* isolated slab with 6 metal-atom layers built from bulk P42/nmc ZrO₂ in the (110) orientation, indices w.r.t. 3.6×3.6×5.2 Å cell, O swapped for 2 F on both sides, 1× per side per 26 Å²: HSE06 on r²SCAN+rVV10 geometries (remark: not checked against measurements; it may have no barrier to the lower form; only metastable; the k-mesh can miss a band edge) ionisation energy I measured to the upper of the slab's two vacuum levels 9.04 eV, ionisation energy on the lower-vacuum-level side 8.98 eV, χ (face with higher E_vac) 3.53 eV, electron affinity Eea of the termination with the lower vacuum energy 3.47 eV, calculated E_gap (counting any surface states) 5.51 eV
* a free-standing (100) film of 6 cation layers cut from monoclinic (P21/c) HfO2, with 1 HF taken up on each face per 27 Å² cell: HSE06 on r²SCAN+rVV10 geometries (remark: not checked against measurements; sensitive to the arrangement of H; the k-mesh can miss a band edge) ionization energy averaged over both surfaces 9.11 eV, χ (mean of both faces) 3.32 eV, calculated E_gap (counting any surface states) 5.79 eV
* unsupported 5-cation-layer Hf₀.₅Zr₀.₅O₂ (100) slab cleaved from the antipolar Pbca phase, Miller indices referred to a 10.0 × 5.2 × 5.1 Å cell, alternating Hf and Zr planes, clean surface: r²SCAN+rVV10 (remark: the same calculation in HSE06 missed its lab check; the k-mesh can miss a band edge) ionisation potential from the bulk valence band maximum at the higher-vacuum-level face 8.11 eV, bulk-referenced IP of the surface with the lower vacuum energy 7.82 eV